First-principles data

| Formula | Space group | Theory | Result |
|---|---|---|---|
| Ti2As3S | No. 99 | DFT-PBEsol | elastic stiffness c44 52.37 GPa; directionally averaged bare plasma frequency 3.827 eV; ωp (basal plane) 4.609 eV; c-axis Drude plasma frequency 1.208 eV; direction-averaged ρλ 22.27 10⁻¹⁶ Ω m²; ρλ figure of merit for basal-plane transport 15.89 10⁻¹⁶ Ω m² |
| Zr4Cu3In | No. 123 | SevenNet-0 (machine-learned potential) | elastic stiffness c44 50.06 GPa; ν (Hill average) 0.392; polycrystalline P-wave velocity 4.548 km s⁻¹; transverse elastic wave velocity in the polycrystal 1.917 km s⁻¹; Debye temperature derived from elastic moduli 242.2 K |
| ZnIn2GeO6 | No. 164 | rVV10 | elastic stiffness c44 5.88 GPa; ν (Hill average) 0.430 |
| CdGaSbTe | R3m | DFT-PBEsol | elastic stiffness c44 18.82 GPa; ν (Hill average) 0.298; polycrystalline P-wave velocity 3.615 km s⁻¹; transverse elastic wave velocity in the polycrystal 1.938 km s⁻¹; Debye temperature derived from elastic moduli 204.9 K |
| Ti6CN5 | No. 187 | DFT-PBEsol | elastic stiffness c44 28.72 GPa; maximum atom-resolved spin moment 0.241 μB; ν (Hill average) 0.336 |
| Ga2SnI6 | No. 146 | SevenNet-0+D3(BJ) (machine-learned potential) | elastic stiffness c44 4.89 GPa; ν (Hill average) 0.327 |
| Nb2RhNiCu2Al2 | No. 115 | PET-OMat-S (machine-learned potential) | elastic stiffness c44 70.57 GPa; ν (Hill average) 0.388; polycrystalline P-wave velocity 5.438 km s⁻¹; transverse elastic wave velocity in the polycrystal 2.329 km s⁻¹; Debye temperature derived from elastic moduli 322.7 K |
| La2PdAgGe2 | No. 187 | MACE-MPA-0 (machine-learned potential) | elastic stiffness c44 25.16 GPa; ν (Hill average) 0.324; polycrystalline P-wave velocity 3.691 km s⁻¹; transverse elastic wave velocity in the polycrystal 1.885 km s⁻¹; Debye temperature derived from elastic moduli 217.5 K |
| LaClBrI | R3m | PET-MAD-S 1.6+D3(BJ) (machine-learned potential) | elastic stiffness c44 8.45 GPa; ν (Hill average) 0.392 |
| Cd2Zn4S3Se3 | No. 156 | Stillinger-Weber (force field) | elastic stiffness c44 34.29 GPa; ν (Hill average) 0.293; polycrystalline P-wave velocity 4.885 km s⁻¹; transverse elastic wave velocity in the polycrystal 2.644 km s⁻¹; Debye temperature derived from elastic moduli 309.6 K |
| In5PAs3Sb | No. 160 | PET-OMat-S (machine-learned potential) | elastic stiffness c44 20.94 GPa; ν (Hill average) 0.282; calculated Vickers hardness (empirical relation) 3.548 GPa; polycrystalline P-wave velocity 3.854 km s⁻¹; transverse elastic wave velocity in the polycrystal 2.123 km s⁻¹; Debye temperature derived from elastic moduli 225.9 K |
| BaNiZnF6 | P312 | MACE-MPA-0 (machine-learned potential) | elastic stiffness c44 30.21 GPa; ν (Hill average) 0.322; polycrystalline P-wave velocity 4.601 km s⁻¹; transverse elastic wave velocity in the polycrystal 2.360 km s⁻¹; Debye temperature derived from elastic moduli 311.8 K |
| HgGa4Sb4Te | No. 160 | PET-OMat-S (machine-learned potential) | elastic stiffness c44 21.30 GPa; ν (Hill average) 0.252; polycrystalline P-wave velocity 3.524 km s⁻¹; transverse elastic wave velocity in the polycrystal 2.028 km s⁻¹; Debye temperature derived from elastic moduli 212.8 K |
| Ba2MgSe2Cl2 | No. 139 | PET-OMAD-S (machine-learned potential) | elastic stiffness c44 8.73 GPa; ν (Hill average) 0.314; polycrystalline P-wave velocity 3.672 km s⁻¹; transverse elastic wave velocity in the polycrystal 1.911 km s⁻¹; Debye temperature derived from elastic moduli 205.6 K |
| MgB2Se4 | No. 87 | PET-OMat-S+D3(BJ) (machine-learned potential) | elastic stiffness c44 14.47 GPa; frequency of the highest optical mode at Γ in the computed cell 696.3 cm^-1; ν (Hill average) 0.231; polycrystalline P-wave velocity 3.764 km s⁻¹; transverse elastic wave velocity in the polycrystal 2.227 km s⁻¹; Debye temperature derived from elastic moduli 273.1 K |
| AgLiAl2Se4 | I-4 | DFT-PBEsol | elastic stiffness c44 24.83 GPa; frequency of the highest optical mode at Γ in the computed cell 362.5 cm^-1; ν (Hill average) 0.337; polycrystalline P-wave velocity 4.112 km s⁻¹; transverse elastic wave velocity in the polycrystal 2.041 km s⁻¹; Debye temperature derived from elastic moduli 238.3 K |
| TaRu2Cu | No. 119 | MACE-MPA-0 (machine-learned potential) | elastic stiffness c44 96.99 GPa; ν (Hill average) 0.361; polycrystalline P-wave velocity 4.995 km s⁻¹; transverse elastic wave velocity in the polycrystal 2.329 km s⁻¹; Debye temperature derived from elastic moduli 321.3 K |
| Ba3Cr2S6 | No. 139 | PET-OMat-S (machine-learned potential) | elastic stiffness c44 15.15 GPa; ν (Hill average) 0.308; polycrystalline P-wave velocity 4.369 km s⁻¹; transverse elastic wave velocity in the polycrystal 2.303 km s⁻¹; Debye temperature derived from elastic moduli 260.2 K |
| CaCuAs | P63/mmc | DFT-PBEsol | elastic stiffness c44 39.28 GPa; ν (Hill average) 0.224; polycrystalline P-wave velocity 5.133 km s⁻¹; transverse elastic wave velocity in the polycrystal 3.062 km s⁻¹; Debye temperature derived from elastic moduli 375.6 K |
| Ga3PAsSb | No. 156 | PET-MAD-S 1.6 (machine-learned potential) | elastic stiffness c44 34.95 GPa; ν (Hill average) 0.242; calculated Vickers hardness (empirical relation) 5.806 GPa; polycrystalline P-wave velocity 4.723 km s⁻¹; transverse elastic wave velocity in the polycrystal 2.755 km s⁻¹; Debye temperature derived from elastic moduli 316.0 K |
| YAgCuSi2 | No. 119 | PET-OMAD-S (machine-learned potential) | elastic stiffness c44 66.90 GPa; ν (Hill average) 0.277; polycrystalline P-wave velocity 5.435 km s⁻¹; transverse elastic wave velocity in the polycrystal 3.019 km s⁻¹; Debye temperature derived from elastic moduli 392.5 K |
| RbYIn2Br6 | No. 146 | DFT-r2SCAN | elastic stiffness c44 4.68 GPa |
| ZnAc2O4 | No. 139 | MACE-MPA-0 (machine-learned potential) | elastic stiffness c44 52.20 GPa; ν (Hill average) 0.304; polycrystalline P-wave velocity 4.713 km s⁻¹; transverse elastic wave velocity in the polycrystal 2.502 km s⁻¹; Debye temperature derived from elastic moduli 336.7 K |
| NiIn2 | No. 225 | DFT-PBEsol | elastic stiffness c44 36.21 GPa; directionally averaged bare plasma frequency 7.692 eV; direction-averaged ρλ 8.302 10⁻¹⁶ Ω m²; ν (Hill average) 0.315; polycrystalline P-wave velocity 4.188 km s⁻¹; transverse elastic wave velocity in the polycrystal 2.177 km s⁻¹ |
| CoGaSn | F-43m | DFT-r2SCAN | elastic stiffness c44 44.71 GPa; ν (Hill average) 0.332; polycrystalline P-wave velocity 4.724 km s⁻¹; transverse elastic wave velocity in the polycrystal 2.368 km s⁻¹; Debye temperature derived from elastic moduli 307.9 K |
| Au2AgSn | No. 119 | MACE-MPA-0 (machine-learned potential) | elastic stiffness c44 7.86 GPa; ν (Hill average) 0.449; polycrystalline P-wave velocity 2.739 km s⁻¹; transverse elastic wave velocity in the polycrystal 0.833 km s⁻¹; Debye temperature derived from elastic moduli 104.8 K |
| La4SiGeS2 | No. 119 | PET-OMat-S (machine-learned potential) | elastic stiffness c44 23.63 GPa; ν (Hill average) 0.264; polycrystalline P-wave velocity 4.562 km s⁻¹; transverse elastic wave velocity in the polycrystal 2.582 km s⁻¹; Debye temperature derived from elastic moduli 282.0 K |
| MgSc2GeO6 | R3 | SevenNet-0 (machine-learned potential) | elastic stiffness c44 77.64 GPa; ν (Hill average) 0.289; polycrystalline P-wave velocity 7.792 km s⁻¹; transverse elastic wave velocity in the polycrystal 4.242 km s⁻¹; Debye temperature derived from elastic moduli 634.5 K |
| CaCuAgIn | No. 216 | DFT-HSE06 | elastic stiffness c44 13.75 GPa; ν (Hill average) 0.383; polycrystalline P-wave velocity 3.408 km s⁻¹; transverse elastic wave velocity in the polycrystal 1.485 km s⁻¹; Debye temperature derived from elastic moduli 182.1 K |
| Li3TaS4 | No. 215 | DFT-PBEsol | elastic stiffness c44 3.52 GPa; ν (Hill average) 0.258; polycrystalline P-wave velocity 2.847 km s⁻¹; transverse elastic wave velocity in the polycrystal 1.626 km s⁻¹; Debye temperature derived from elastic moduli 178.7 K |
| ZrTi2Ru3 | No. 123 | PET-MAD-S 1.6 (machine-learned potential) | elastic stiffness c44 54.64 GPa; ν (Hill average) 0.277; polycrystalline P-wave velocity 5.316 km s⁻¹; transverse elastic wave velocity in the polycrystal 2.950 km s⁻¹; Debye temperature derived from elastic moduli 391.9 K |
| Cd6MgSe3Te4 | No. 160 | SevenNet-l3i5+D3(BJ) (machine-learned potential) | elastic stiffness c44 10.00 GPa; ν (Hill average) 0.373; polycrystalline P-wave velocity 3.235 km s⁻¹; transverse elastic wave velocity in the polycrystal 1.457 km s⁻¹; Debye temperature derived from elastic moduli 154.5 K |